Calculated properties

LAK on r²SCAN geometries run on amorphous In-Zn oxide (In:Zn = 2:1), O atom (bonded to 3 In and 1 Zn at 2.01 to 2.25 Å), defect-free, quenched sample 7 (remark: such values missed their lab check; a learned potential made the glass) finished: C_Q(¹⁷O) = 2.41 MHz
rev-vdW-DF2//r²SCAN+rVV10 run on bare Si(111), with adatoms and rest atoms (2×2), etch step CH3F(g) → CH3 (on 1 Si) + F (on 1 Si) (CH3F breaking its C-F bond), 1.54 nm² cell (remark: not checked against measurements) finished: E_ads of the reactant prior to reaction (more negative = stronger binding) = -0.25 eV, ΔE from the separated reactants to the product = -3.58 eV
r2SCAN run on non-crystalline In–Ga–Zn oxide with [In]:[Ga]:[Zn] = 1:4:1, In atom (bonded to 6 O; 3.66 Å from the defect) at an O vacancy holding one H (charge -1; as H on metal; the missing O was bonded to 2 Ga and 1 Zn; nearest metals Ga at 1.5 Å, Ga at 1.5 Å, Zn at 2.1 Å, Zn at 3.5 Å and Zn at 3.6 Å) (remark: such values missed their lab check, which had only other elements; a learned potential made the glass; metals trap two of the electrons, and in HSE06 such forms are almost never as stable as charge +1) finished: ¹¹⁵In quadrupolar coupling constant C_Q = 92 MHz, asymmetry η_Q of the quadrupole coupling tensor = 0.38
r²SCAN ΔSCF on r²SCAN+rVV10 geometries run on clean (0001) surface of cobalt, Cl atom (bonded to W) of intact adsorbed WCl5, coverage 1.19 per nm² (remark: not checked against measurements) finished: Cl 2p3/2 BE shift, initial-state part (adsorbate-free surface WF added, reference: Cl bonded to H in gas-phase HCl) = -0.71 eV
PBEsol ΔSCF on r²SCAN+rVV10 geometries run on dehydrated amorphous SiO2 surface exposing strained silicon atoms and bearing 1.4 free OH groups per square nanometer, surface O atom (bonded to 2 Si, and to Hf of the adsorbate; 0.5 Å below the adsorbate-free surface's top heavy atom) beside intact adsorbed HfCp2Cl2, coverage 0.69 per nm² (remark: its lab check passed, but had no case like this; one small patch, and a learned potential made the glass; the surface is metastable, as it has a lower form) finished: BE(O 1s) relative to E_vac of the surface prior to adsorption (single-line experimental calibration) = 537.47 eV, O 1s chemical shift referenced to the substrate's own O 1s line = -0.71 eV
r2SCAN run on Ag at the coincidence interface of Ru(0001) with N-terminated WC-type TaN(0001), most stable site, one solute atom per 1.01 nm², matched at 16:13 surface cells, rotated by 13.9°, TaN strained by 2.2% and 2.2% (remark: an idealized interface, with no sites tried inside the TaN) finished: nearest N neighbor distance of the Ag solute = 2.27 Å, nearest Ru neighbor distance of the Ag solute = 2.70 Å, nearest Ta neighbor distance of the Ag solute = 2.94 Å, Q_Bader(Ag solute) = 0.17 e, atomic volume of the Ag solute (Voronoi) = 13.6 Å3
r²SCAN+rVV10 on rescaled r²SCAN geometries run on TiSi (titanium monosilicide) (space group Pnma), S bound to the Ti vacancy, S next to 1 Si and 4 Ti, host Si displaced off the lattice sites, including the vacancy's formation, S taken from H2S with release of H2, removed Ti referred to the pure element (remark: not checked against measurements) finished: E_sol (no ZPE) = 3.45 eV, solution energy including r2SCAN zero-point energy = 3.37 eV
LAK on r²SCAN geometries run on amorphous gallium zinc oxide with an atomic Ga:Zn ratio of 5:1, O atom (bonded to 2 Ga and 1 Zn at 1.79 to 1.97 Å) (the higher in coupling of 2 such), defect-free, quenched sample 3 (remark: such values missed their lab check; a learned potential made the glass) finished: C_Q(¹⁷O) = 5.27 MHz
DD-r²SCAN run on cubic Y2O3 (space group Ia-3), Si on Y's site, on the Y site with 6 O neighbours at a mean 2.28 Å, net spin 0 μB at charge -1 and 1 μB at charge -2, in a metastable form at charge -2 (remark: it has rearranged away from the named sites; from an extrapolated curve; such barriers missed their lab check, and real ones can be far lower) finished: Marcus electron-capture barrier, q = -1 = 0.12 eV
PBEsol on HSE06 geometries run on corundum (aluminium oxide), Pb_Al center, charge 0, spin 1/2, about C3 symmetry, nucleus: O with 3 Al at 1.84 to 1.96 Å and 1 Pb at 2.33 Å, 2.33 Å from the atom with the most spin, mean of 3 alike finished: Fermi contact hyperfine coupling a_iso of ¹⁷O = -20.4 MHz, uniaxial hyperfine constant b of the oxygen-17 nucleus (A∥ = a + 2b) = -7.83 MHz, C_Q(¹⁷O) = 2.00 MHz, site spin magnetisation (Voronoi-cell integration) = 0.048 electrons
ωB97M-V//ωB97X-D3(BJ) run on the gas-phase dissociation W(C2Me2)(CO)5⁻ (in loosely held pieces) → W(C2Me2)(CO)4⁻ + CO, C2Me2: 2-butyne (remark: not checked against measurements) finished: D(0 K) = 0.60 eV
HISS run on interstitial C atom close to the interface between Al2O3 and 4H-SiC(0001), 0.5 Å into the amorphous Al2O3 from interface 2, the C face, (000-1), of 4H-SiC against Al2O3, bonded to 1 C + 3 Si at charge +2, bonded to 2 Al + 1 C + 1 Si at charge -4 (remark: one site in one model; includes a wider rearrangement of the stack; its depth differs with its charge; the same calculation in HSE06 missed its lab check) finished: (+2/0) charge transition level above the VBM of 4H-SiC = 1.17 eV
r2SCAN run on palladium impurity at the CSL Σ5 (310)[001] symmetric tilt boundary in fcc iridium, substituting for Ir 2.3 Å from the boundary plane, one solute atom per 0.94 nm² (remark: this method missed its lab check) finished: solute segregation energy, referenced to a substitutional site in bulk Ir (negative values favour segregation) = 0.00 eV
r²SCAN+rVV10 run on one gallium atom on an unsupported 1H-phase MoTe2 monolayer with one tellurium vacancy on the upper side, where it lands from below finished: net Bader charge of Ga = 0.46 e, Ga magnetic moment (Hirshfeld) = 0.00 μ_B, net spin magnetization = 1 μ_B, shortest gallium–tellurium distance = 2.90 Å
PBEsol on HSE06 geometries run on monoclinic hafnium dioxide (space group P21/c), nearest-neighbor F_O–Sr_Hf pair, charge 0, spin 1/2, on the O site with 3 Hf at a mean 2.08 Å, about C1 symmetry, nucleus: Hf with 7 O at 1.97 to 2.32 Å, 2.1 Å from the atom with the most spin (remark: this charge is never the stable one; the isotropic part lacks core polarization) finished: Hf-177 isotropic HFCC = -15.4 MHz, axial part (A∥ − A_iso)/2 of the ¹⁷⁷Hf hyperfine tensor = -1.07 MHz
rev-vdW-DF2//r²SCAN+rVV10 run on AsH3 adsorbate on bixbyite In2O3(111) bearing 3.4 bridging F per nm² from fluorination, coverage 0.56 per nm², intact (remark: not checked against measurements) finished: adsorption energy, negative when adsorption is favourable = -0.59 eV
HSE06 run on anatase (titania), Ni_Ti center, charge +2, spin 1, about C2 symmetry, nucleus: O with 3 Ti at 1.91 to 2.00 Å, 2.72 Å from the atom with the most spin, mean of 2 alike (remark: a lower, rearranged state exists) finished: ¹⁷O HFC principal value A_ii (lowest in magnitude) = -0.74 MHz, ¹⁷O A-tensor eigenvalue of intermediate magnitude = -0.82 MHz, ¹⁷O principal hyperfine coupling constant (largest in magnitude) = -10.1 MHz, core correction A_1c to the ¹⁷O Fermi-contact hyperfine coupling = 2.52 MHz
rev-vdW-DF2//r²SCAN+rVV10 run on Fe(110) with an adatom, reaction Fe* + Hhfac(g) → Fe(hfac)* + 0.5 H2(g) at the added Fe atom (originally bonded to 4 Fe), 1.44 nm² cell (remark: not checked against measurements) finished: reaction energy ΔE for taking up the ligand = -2.50 eV
r²SCAN molecular dynamics run on initially clean W(110) with 3.5 H atoms added per nm², recoil ejection of WH from the surface, kick along the outward normal to the group WH as a whole with ligands that it shared with its neighbours, which has 10 W-W and 2 H-W bonds to the surface and whose W lies 1.06 Å below the highest atom, 0.85 nm² cell at 0 K, one trajectory after a recoil of 10.88 eV, the departing fragment being the kicked atoms with any ligands that hung on them, less any that have broken away finished: surface-normal kinetic energy of the escaping fragment at 16.19 fs = 9.62 eV, surface-normal kinetic energy of the escaping fragment at 31.59 fs = 8.12 eV, surface-normal kinetic energy of the escaping fragment at 51.39 fs = 6.22 eV, surface-normal kinetic energy of the escaping fragment at 71.19 fs = 4.40 eV, surface-normal kinetic energy of the escaping fragment at 97.04 fs = 2.89 eV, surface-normal kinetic energy of the escaping fragment at 131.55 fs = 1.67 eV
HSE06 run on zinc blende gallium(III) arsenide (space group F-43m), nearest-neighbor S_As–Vac_As pair, net spin 0 μB at charge 0 and 1 μB at charge -1 (remark: the same atoms are lower as another defect; it has rearranged away from the named sites) finished: acceptor level (0/-1) above E_v = 0.87 eV, acceptor level (0/-1) below E_c = 0.47 eV
RPBE on r²SCAN geometries run on Zr atom dissolved interstitially in amorphous Ta4N, relaxed from the largest voids, mean over sites (remark: not checked against measurements; a learned potential made the glass) finished: insertion energy relative to bulk Zr = 0.36 eV
binary-encounter-Bethe (BEB) theory on G0W0 levels//ωB97X-D3(BJ) run on gaseous CH2(SiCl3)2, name: bis(trichlorosilyl)methane (remark: not checked against measurements) finished: total electron-impact ionization cross section at 12 eV = 0.0415 Å², total electron-impact ionization cross section at 15 eV = 2.95 Å², total electron-impact ionization cross section at 20 eV = 9.83 Å², total electron-impact ionization cross section at 30 eV = 19.2 Å², total electron-impact ionization cross section at 50 eV = 26.5 Å², total electron-impact ionization cross section at 70 eV = 27.7 Å²
rev-vdW-DF2//r²SCAN+rVV10 run on initially bare Mo(211), after adsorbing 6.2 S per nm², reaction S(g) → S(surface), 0.97 nm² cell (remark: r2SCAN+rVV10 missed its lab check; r2SCAN+rVV10's magnetism here may be an artefact) finished: mean energy change of the reaction on going from zero to this coverage = -5.98 eV
HSE06 on r²SCAN geometries run on amorphous gallium zinc oxide with an atomic Ga:Zn ratio of 1:2, H atom (neighbours Ga at 1.68 Å (which has 3 O), Zn at 1.73 Å (3 O); nearest O at 2.62 and 2.77 Å) at an O vacancy with one H 4.0 Å away (charge -1; as H on metal; the missing O was bonded to 1 Ga and 2 Zn; the metals nearest to the vacant site are Zn at 1.4 Å, Zn at 1.7 Å, Ga at 2.1 Å, Ga at 3.1 Å and Zn at 3.2 Å) (remark: such values missed their lab check, which had only other elements; a learned potential made the glass; metals trap two of the electrons, and in HSE06 such forms are almost never as stable as charge +1) finished: ²H quadrupolar coupling constant (C_Q) = 0.076 MHz, asymmetry η_Q of the quadrupole coupling tensor = 0.24
TASK on r²SCAN geometries run on F-43m GaSb host with mercury incorporated at 3.12% of the gallium lattice positions (5.5×10²⁰ cm⁻³), periodic array of neutral dopants, at the undoped r2SCAN+rVV10 lattice, no spin-orbit coupling (remark: the same calculation in HSE06 missed its lab check) finished: calculated band gap change of the undoped host at the same hole concentration in a jellium background = 0.001 eV, blue shift of the absorption edge of the undoped host at the same hole concentration in jellium = 0.505 eV, m*_h,opt of the undoped host at matched carrier density with jellium compensation = 0.307 m_e, unscreened intraband plasma energy ħω_p of the undoped host cell charged with an equal number of holes in jellium = 1.57 eV
harmonic transition-state theory on optB88-vdW//rev-vdW-DF2 run on surface reaction AlI3* → AlI2* + I* over η2-CuAl(001) (Al/Cu termination, b < c < a setting) (remark: the same calculation in rev-vdW-DF2 missed its lab check on barriers) finished: 200 °C forward rate constant, log10(k/s⁻¹) = 11.4, 300 °C forward rate constant, log10(k/s⁻¹) = 11.6, 400 °C forward rate constant, log10(k/s⁻¹) = 11.8, log10 of the reverse rate constant in s⁻¹ at 300 °C, per site at unit coverages = 10.8, log10 of the probability of reaction per surface impingement from the gas at 300 °C = 0.0
ωB97M-V//ωB97X-D3(BJ) run on gas-phase ion-pair formation e⁻ + MoO2(NMe2)2 → MoO2(NMe2)⁻ + NMe2⁺ (rearranged) + e⁻ (remark: not checked against measurements; far from the other functionals) finished: minimum energy thermochemically required for the reaction at 0 K = 7.38 eV
r²SCAN+rVV10//rev-vdW-DF2 run on the reaction CH3CH2OH* → CH3CHOH* + H* on Ru(0001) precovered with 5.9 Cl per nm², 1.02 nm² cell (remark: the same calculation in rev-vdW-DF2 missed its lab check on clean surfaces' barriers) finished: activation energy from the adsorbed reactant = 0.96 eV, reverse activation barrier from the separately adsorbed products = 0.68 eV, coverage-induced shift of the transition-state energy from its clean-surface value, both relative to the gas phase = 0.19 eV
binary-encounter-Bethe (BEB) theory on Hartree-Fock orbitals with an ωB97M-V threshold run on gaseous Ir(OAc), name: (acetato)iridium (remark: not checked against measurements; its ionization threshold is unsure; a ground state's spin is unsure) finished: Maxwellian EII rate coefficient at kT_e = 2 eV = 5.5e-16 m³/s, Maxwellian EII rate coefficient at kT_e = 3 eV = 3.6e-15 m³/s
HSE06 run on 2H-molybdenum diselenide, Fe_Mo center (remark: a charge may not be stable; this method missed its lab check on levels) finished: ZPL position for hole capture by a center of charge -1 = 0.78 eV
transition-state theory on RPBE with PBEsol's prefactor run on single Mg adatom at a close-packed step of Ta(110) (remark: the same calculation in r2SCAN+rVV10 missed its lab check on barriers) finished: step-down hop rate per path at 25 °C = 30000 s⁻¹, step-down hop rate per path at 100 °C = 1.2e+06 s⁻¹, step-down hop rate per path at 250 °C = 7.9e+07 s⁻¹, step-down hop rate per path at 400 °C = 8.1e+08 s⁻¹
a collision-limit estimate on PBE0-D3(BJ) run on gas-phase reaction GaH2Me → GaH2 + Me (remark: not checked against measurements) finished: log10 of the upper limit to the high-pressure-limit rate constant (s⁻¹) at 200 °C = -16.6, log10 of the upper limit to the high-pressure-limit rate constant (s⁻¹) at 300 °C = -10.6, log10 of the upper limit to the high-pressure-limit rate constant (s⁻¹) at 400 °C = -6.4